Crystal  Symmetry  Case  Theory  Remark  Ionization energy [eV]  experimental value
(110) Ba2Zr3O8 surface  C2/m  5.7 Å film  r2SCAN  -  5.19  -
(100) CuAsSe2 surface  Pna21  11.4 Å film  EV93  doubtful: the cell's symmetry or starting geometry may have kept it from a lower structure  4.26  -
dicopper tin trisulfide  -  film, in (010) orientation,, about 11 Å thick (on the ordered crystal's own axes), with Se for the outermost S  MS0  -  4.52  -
(11-20) MgY2GeO6 surface  R-3  8.1 Å film  HISS  -  7.90  -
Cs2PtF6  P-3m1  (11-20) surface, 9.3 Å film  r2SCAN  -  6.48  -
uranyl fluoride  R-3m  nanosheet, 4 layers  HISS  -  11.21  -
P2WO8  P-3m1  sheet, 1 layer  rVV10  -  9.66  -
Cu2CrSe4  I-42m  sheet, 2 layers  HISS  -  5.66  -
Pb2CdSTe2  P-3m1  (11-20) surface, 6.5 Å film  EV93  -  4.16  -
SnPt3S8  P2/m  nanosheet, 2 layers  LDA  -  6.31  -
(010) zinc selenide surface  Pmmn  12.3 Å film  r2SCAN+D3(BJ)  -  5.85  ZnSe (F-43m): ionisation energy 6.82 eV (vacuum-cleaved surface)
(010) CaLa2HfO6 surface  P21/c  11.9 Å film  PBEsol  -  5.37  -